Q: What does PBEsol on HSE06 geometries give for Ca substituting for Al in alpha-aluminium oxide (charge +1, spin 1, about C1 symmetry, nucleus: Al with 6 O at 1.80 to 2.16 Å, 2.16 Å from the atom with the most spin)?
A: The quadrupole coupling constant C_Q(²⁷Al) is -6.55 MHz and the local spin population from Voronoi analysis is -0.002 electrons.